{"compound": "otherwise H-covered Si(001)-2×1 with rebonded SB steps", "system": "reaction Cl* + H* → HCl(g) (recombinative desorption) at two neighbouring rebonded atoms at a step's foot (Si-Cl and Si-H), 4.73 nm² cell", "method": "RPBE//r2SCAN+rVV10", "remark": "not checked against measurements", "reaction energy with products at infinite separation [eV]": 2.77}
{"compound": "reaction Ru(Me-amd)2* + O* → Ru(CH3NC(CH3)NCH2)(Me-amd)* + OH* on Ru(10-15)", "system": "Me-amd: N,N'-dimethylacetamidinate", "method": "RPBE//rev-vdW-DF2", "remark": "this method puts whole depositions too far uphill", "reaction energy relative to isolated adsorbed species, without coadsorbate interactions [eV]": 0.12}
{"compound": "gas-phase dissociation NbF5(NHMe2)⁺ (in loosely held pieces) → NbF5 + HNMe2⁺", "method": "ωB97M-V//ωB97X-D3(BJ)", "remark": "not checked against measurements", "dissociation energy at 0 K [eV]": 0.47}
{"compound": "aqueous-phase reaction between HF and Al(OH)2(PH2)(H2O) forming PH3 and AlF(OH)2(H2O)", "system": "undissociated solutes at 1 mol L⁻¹ in pure water, no explicit solvent molecules", "method": "ωB97M-V/C-PCM//B3LYP-D4", "remark": "checked against only a few measurements", "change in Gibbs energy on reaction at 25 °C [kJ/mol]": -151.8}
{"compound": "gas-phase ligand exchange between Zr(CH3)2F2 and Al(CH3)3 to form Zr(CH3)3F and Al(CH3)2F", "method": "collision-limit rate theory on ωB97M-V//ωB97X-D3(BJ)", "remark": "not checked against measurements; no saddle was found, and the real rate may be far lower", "log10 of an upper limit on the reaction probability per collision at 100 °C in the high-pressure limit": -4.3, "log10 of an upper limit on the reaction probability per collision at 200 °C in the high-pressure limit": -3.3, "log10 of an upper limit on the reaction probability per collision at 300 °C in the high-pressure limit": -2.6, "log10 of an upper limit on the reaction probability per collision at 400 °C in the high-pressure limit": -2.2}
{"compound": "hydroxylated α-cristobalite SiO2(101) (single silanols, 4.9 OH/nm²)", "system": "band of the O-H stretch of weakly hydrogen-bonded OH bonded to Si (the higher in wavenumber of 2 such; 3 modes per cell) at the reacting site before the step O-H* + SiPh(OMe)3 → O-SiPh(OMe)2* + MeOH, cell covering 1.6 square nanometres", "method": "rev-vdW-DF2", "avg. bond length (stretching bonds) [angstrom]": 0.976}
{"compound": "amorphous phase of In-Ga-Zn-O with 5:1:6 cation stoichiometry", "system": "O atom (bonded to 2 In and 1 Zn; to 3 In and 1 Zn without the defect; 3.37 Å from the defect) at interstitial H (charge +1; as a hydroxyl; nearest metals In at 2.6 Å, In at 2.6 Å, Zn at 2.7 Å, Zn at 2.7 Å and In at 3.0 Å)", "method": "r2SCAN", "remark": "not checked against measurements; a learned potential made the glass; without the cell's charged background, about 0.2 eV higher per unit of positive charge; with the core hole its sign may differ", "initial-state O 1s core-level binding energy shift relative to the O average in the defect-free film [eV]": -0.10, "O 1s BE shift (initial state only, same atom, defective minus pristine) [eV]": -0.18}
{"compound": "rutile stannic oxide", "system": "Hg replacing Sn (Hg_Sn), total magnetic moment 1 μB for q = +1 and 2 μB for q = 0", "method": "HISS", "remark": "such values missed their lab check", "energy released on relaxing charge state +1 from the equilibrium geometry of charge state 0 to its own [eV]": 0.92, "electron–phonon coupling strength (Huang–Rhys factor) in charge state +1, from the geometry of charge state 0": 17, "effective harmonic phonon energy of the q = +1 potential energy curve in the +1/0 configuration coordinate diagram [meV]": 47, "energy released on relaxing charge state 0 from the equilibrium geometry of charge state +1 to its own [eV]": 1.12, "electron–phonon coupling strength (Huang–Rhys factor) in charge state 0, from the geometry of charge state +1": 22, "effective harmonic phonon energy of the q = 0 potential energy curve in the +1/0 configuration coordinate diagram [meV]": 47}
{"compound": "iridium", "space_group": "Fm-3m, #225", "system": "randomly distributed W_Ir substitutional defects, N_defects/N_sites = 12.0/100", "method": "r2SCAN on PBEsol geometries", "Fermi-level DOS per atom [states/(eV atom)]": 0.77}
{"compound": "rutile-phase GeO2 (space group P42/mnm) with 2.08% of the Ge atoms replaced by Ce (7.5×10²⁰ cm⁻³)", "system": "periodic array of neutral dopants, at the undoped r2SCAN lattice, site symmetry mmm", "method": "r2SCAN", "remark": "not checked against measurements; another form is close in energy, and other methods may prefer it", "Δc/c upon cell relaxation [%]": 0.545, "relative change in lattice parameter perpendicular to c at zero stress [%]": 0.413, "doping-induced linear strain coefficient β (ε = βN) [Å³]": 6.12, "computed E_g(strained) − E_g(unstrained) for the dopant-induced lattice strain alone [eV]": -0.194}
{"compound": "wurtzite zinc(II) oxide", "space_group": "P6_3mc, #186", "system": "vacancy on the Zn sublattice adjacent to Ga replacing Zn (V_Zn–Ga_Zn), total magnetic moment 1 μB for q = 0 and 0 μB for q = -1", "method": "r2SCAN", "remark": "such values missed their lab check", "FWHM at 0 K of the luminescence from electron capture by a centre of charge 0 [eV]": 0.31}
{"compound": "amorphous Ga-Zn oxide (Ga:Zn = 1:5)", "system": "Zn atom (bonded to 4 O; 2.73 Å from the defect) at an O vacancy (charge +2; the missing O was bonded to 1 Ga and 2 Zn; nearest metals Ga at 2.4 Å, Zn at 2.7 Å, Zn at 2.7 Å, Zn at 2.7 Å and Zn at 2.8 Å)", "method": "r2SCAN", "remark": "such values missed their lab check; a learned potential made the glass", "⁶⁷Zn quadrupolar coupling constant C_Q [MHz]": -13.8, "asymmetry η_Q of the quadrupole coupling tensor": 0.42}